CaWO4 in P2/c | r²SCAN | D_calc: 6.26 g/cc | cohesion energy: 6.41 eV atom⁻¹ [lab value: CaWO4 (scheelite, I41/a): density 6 g/cm³ (specific gravity of mineral)]
Na1 Sb1 Se2 in R-3m | r2SCAN+rVV10 | D_calc: 4.95 g/cc | energy relative to competing phases: 24 meV atom⁻¹ | cohesion energy: 3.06 eV atom⁻¹ [lab value: Na1 Sb1 Se2 (β, NaCl type, high-temperature modification, Fm-3m): density 4.68 g/cm³ (directly measured, not X-ray density)]
In1 Nb2 Ni2 in P4₂/mnm, non-spin-polarized | r²SCAN | D_calc: 9.08 g/cc | cohesion energy: 5.17 eV atom⁻¹ | N(E_F): 0.581 per eV per atom
B2 Ba1 S4 in Cc | r²SCAN | D_calc: 3.15 g/cc | energy relative to competing phases: -36 meV atom⁻¹ | cohesion energy: 4.90 eV atom⁻¹
Cr1 Mn1 O4 Sr1 in P2₁/m | r²SCAN | D_calc: 4.81 g/cc | cohesion energy: 5.38 eV atom⁻¹
LuOCl in P4/nmm | r2SCAN+rVV10 | D_calc: 7.93 g/cc | energy relative to competing phases: 49 meV atom⁻¹ | cohesion energy: 6.32 eV atom⁻¹
Cs1 Te2 Tl1 in I4/mcm | r2SCAN+rVV10 | D_calc: 6.24 g/cc | cohesion energy: 2.73 eV atom⁻¹
Bi2 O3 in Pnma | r2SCAN+rVV10 | D_calc: 9.68 g/cc | energy relative to competing phases: 45 meV atom⁻¹ | cohesion energy: 4.03 eV atom⁻¹ [lab value: Bi2 O3 (P21/c): cohesive energy 1735.6 kJ/mol (298 K, enthalpy of atomisation at 298.15 K); Bi2 O3 (α (bismite), P21/c): density 9.37 g/cm³ (calculated from unit cell, X-ray density)]